Calculated properties

zircon-type hafnium silicate, H interstitial complexed with P replacing Si (H_i–P_Si), charge 0, Cs symmetry, local vibrational mode: the 2nd highest of 6, a bend or wag of H across its bond to P
functional: RPBE at r²SCAN's lattice
harmonic vibrational wavenumber: 1475 cm-1

β-silicon nitride, Ti replacing Si complexed with C replacing Si (Ti_Si–C_Si), charge -2, C1 symmetry, local vibrational mode: the 2nd highest of 2 found about its light atoms, in a phonon gap
functional: DFT-r2SCAN
remark: its lab check passed, but had no case like this; the ground state's spin is unsure; the defect has a further local mode, which wasn't calculated; further local modes may be missing; may lie within the host's longitudinal optical band
harmonic vibrational wavenumber: 768 cm-1
vibrational frequency in the harmonic approximation with the defect's C labelled as ¹³C rather than ¹²C: 757 cm-1

corundum (alumina), H interstitial complexed with Y replacing Al (H_i–Y_Al), charge +1, C1 symmetry, local vibrational mode: the highest of 3, mainly a stretch of O-H
functional: RPBE at r²SCAN's lattice
remark: rough, as the stretch pulls hard on its neighbours
harmonic vibrational wavenumber: 3123 cm-1

4H-silicon carbide in P63mc, hexagonal, H interstitial complexed with C on the Si site (H_i–C_Si), 4H polytype, charge -1, Cs symmetry, local vibrational mode: the 2nd highest of 3, a bend or wag of H across its bond to C
functional: RPBE at r²SCAN's lattice
harmonic vibrational wavenumber: 1321 cm-1

zincblende Si0.5Ge0.5, H interstitial complexed with a Si vacancy (H_i–V_Si), an ordered alloy, charge 0, Cs symmetry, local vibrational mode: the 3rd highest of 3, a bend or wag of H across its bond to Ge
functional: HSE06 at r²SCAN's lattice
harmonic frequency calculated in the 64-atom host supercell with one k-point: 550 cm-1

α-cristobalite SiO2(101) with a single-silanol density of 4.9 nm⁻², band of the Hf-N stretch of N bonded to two C and Hf (mixed with the rock of CH3 bonded to C; skeletal bend at N bonded to two C and Hf; the highest in wavenumber of 3 such; one mode per cell) at the reacting site after the step O-H* + Hf(NEtMe)4 → O-Hf(NEtMe)3* + HNEtMe, simulation cell of 1.6 nm²
functional: r²SCAN+rVV10
remark: such values missed their lab check in r2SCAN+rVV10; the product may have lower forms
ω_harm: 570 cm-1
harmonic frequency of the deuterated isotopologue (D replacing H): 495 cm-1

pristine Si(001)(2×1), band of the Si-Si stretch of Si bonded to two Cl and two Si (mixed with the motion of the slab's own bonds; the lower in wavenumber of 2 such; one mode per cell) at the reacting site after the step SiCl2(g) → SiCl2* (at the two atoms of one dimer (bare Si and bare Si)), simulation cell of 2.4 nm²
functional: r²SCAN+rVV10
remark: the product may have lower forms; less sure, as it couples to atoms that were held
ω_harm: 443 cm-1

sinoite (disilicon dinitride oxide), H interstitial complexed with a Si vacancy (H_i–V_Si), charge -3, C1 symmetry, local vibrational mode: the only one, mainly a stretch of O-H
functional: RPBE at r²SCAN's lattice
remark: rough, as the stretch pulls hard on its neighbours
harmonic vibrational wavenumber: 2889 cm-1

clean AlAs(110), gain peak (mostly the As-H stretch of AsH bonded to three Al) in the infrared difference spectrum (after less before, reacting groups only, field normal to the surface, 20 cm-1 line width) of the step AsH2C(CH3)3(g) → AsHC(CH3)3* + H* (at two bonded surface atoms (bare Al and bare As)), 1.4 nm² cell
functional: r²SCAN+rVV10
remark: the product may have lower forms
ω_harm: 2185 cm-1

hydroxylated monoclinic HfO2(-111), with 2.3 terminal OH and 2.3 bridging OH per nm², gain peak (mostly the O-H stretch of hydrogen-bonded OH bonded to two Hf) in the infrared difference spectrum (after less before, reacting groups only, field normal to the surface, 20 cm-1 line width) of the step O-H* + HfCl4 → O-HfCl3* + HCl, 1.3 nm² cell
functional: r²SCAN+rVV10
remark: such values missed their lab check in r2SCAN+rVV10; the product may have lower forms
ω_harm: 3057 cm-1

Ge(100)-(2×1), with one H on each dimer atom, band of the Ge-N stretch of N bonded to two C and Ge (mixed with the skeletal bend at N bonded to two C and Ge; one mode per cell) at the reacting site after the step Ge-H* + SiMe3(NMe2) → Ge-NMe2* + SiHMe3, 1.3 nm² cell
functional: rev-vdW-DF2
remark: the product may have lower forms
ω_harm: 540 cm-1

gaseous ZrCl(OH), name: chloro(hydroxo)zirconium
functional: ωB97X-D3(BJ)
remark: a ground state's spin is unsure
harmonic wavenumber of normal mode 1 of 6 in order of increasing frequency: 67 cm-1
harmonic wavenumber of normal mode 2 of 6 in order of increasing frequency: 376 cm-1
harmonic wavenumber of normal mode 3 of 6 in order of increasing frequency: 411 cm-1
harmonic wavenumber of normal mode 4 of 6 in order of increasing frequency: 429 cm-1
harmonic wavenumber of normal mode 5 of 6 in order of increasing frequency: 696 cm-1
harmonic wavenumber of normal mode 6 of 6 in order of increasing frequency: 3984 cm-1

wurtzite GaN in P63mc, Sn on Ga's site next to interstitial H, charge 0, Cs symmetry, local vibrational mode: the 2nd highest of 3
functional: DFT-r2SCAN
harmonic vibrational wavenumber: 1305 cm-1
harmonic frequency calculated in the 72-atom host supercell with one k-point: 1316 cm-1
ω_harm (defect H → D): 955 cm-1

gaseous PtOCl⁻, triplet, anion of: chlorooxoplatinum
functional: ωB97X-D3(BJ)
harmonic wavenumber of normal mode 1 of 4 in order of increasing frequency: 141 cm-1
harmonic wavenumber of normal mode 2 of 4 in order of increasing frequency: 142 cm-1
harmonic wavenumber of normal mode 3 of 4 in order of increasing frequency: 331 cm-1
harmonic wavenumber of normal mode 4 of 4 in order of increasing frequency: 855 cm-1

clean W(110) surface, band of the in-plane vibration of H bonded to three W (mixed with the up-and-down vibration of H bonded to three W; the higher in wavenumber of 2 such; 2 modes per cell) at the reacting site after the step H2 → H* + H* (H2 dissociates at a bond to H), simulation cell of 1.1 nm²
functional: r²SCAN+rVV10
remark: such values missed their lab check in r2SCAN+rVV10; the product may have lower forms
intensity-weighted centroid of the harmonic frequencies: 840 cm-1
harmonic frequency of the deuterated isotopologue (D replacing H): 594 cm-1

ordered Hf0.5Zr0.5O2 in Pc, monoclinic, H interstitial complexed with a Zr vacancy (H_i–V_Zr), polar orthorhombic phase, Hf and Zr in alternate (001) planes, charge -3, C1 symmetry, local vibrational mode: the highest of 2, mainly a stretch of O-H
functional: DFT-r2SCAN
harmonic vibrational wavenumber: 3713 cm-1
ω_harm (defect H → D): 2703 cm-1
harmonic wavenumber after ¹⁶O → ¹⁸O isotopic substitution of one oxygen atom 0.97 Å from the defect's hydrogen: 3700 cm-1

gaseous Ba(OH), name: hydroxobarium
functional: ωB97X-D3(BJ)
harmonic wavenumber of normal mode 1 of 4 in order of increasing frequency: 387 cm-1
harmonic wavenumber of normal mode 2 of 4 in order of increasing frequency: 389 cm-1
harmonic wavenumber of normal mode 3 of 4 in order of increasing frequency: 512 cm-1
harmonic wavenumber of normal mode 4 of 4 in order of increasing frequency: 3959 cm-1

anatase titanium dioxide in I41/amd, tetragonal, Y replacing Ti complexed with N replacing O (Y_Ti–N_O), charge +1, C1 symmetry, local vibrational mode: the only one, mainly a stretch of O-N
functional: RPBE at r²SCAN's lattice
remark: its lab check passed, but had no case like this
harmonic vibrational wavenumber: 1121 cm-1

gaseous RuO(OH)⁺, singlet, cation of: hydroxooxoruthenium
functional: ωB97X-D3(BJ)
harmonic wavenumber of normal mode 1 of 6 in order of increasing frequency: 123 cm-1
harmonic wavenumber of normal mode 2 of 6 in order of increasing frequency: 610 cm-1
harmonic wavenumber of normal mode 3 of 6 in order of increasing frequency: 643 cm-1
harmonic wavenumber of normal mode 4 of 6 in order of increasing frequency: 860 cm-1
harmonic wavenumber of normal mode 5 of 6 in order of increasing frequency: 1218 cm-1
harmonic wavenumber of normal mode 6 of 6 in order of increasing frequency: 3810 cm-1

hydroxylated bixbyite-type In2O3(111) (3.4 bridging OH nm⁻²), loss peak (mostly the O-H stretch of OH bonded to two In) in the infrared difference spectrum (after less before, reacting groups only, field normal to the surface, 20 cm-1 line width) of the step O-H* + MoO2Cl2 → O-MoO2Cl* + HCl, simulation cell of 1.8 nm²
functional: r²SCAN+rVV10
remark: such values missed their lab check in r2SCAN+rVV10; the product may have lower forms
ω_harm: 3804 cm-1

gaseous YI2, name: yttrium diiodide
functional: ωB97X-D3(BJ)
harmonic wavenumber of normal mode 1 of 3 in order of increasing frequency: 28 cm-1
harmonic wavenumber of normal mode 2 of 3 in order of increasing frequency: 188 cm-1
harmonic wavenumber of normal mode 3 of 3 in order of increasing frequency: 275 cm-1